{"formula": "In2CoSn", "sg": "P63/mmc", "xc": "MACE-MPA-0 (machine-learned potential)", "lowest ω_opt(Γ) (< 0 if imaginary) [cm⁻¹]": 38.25}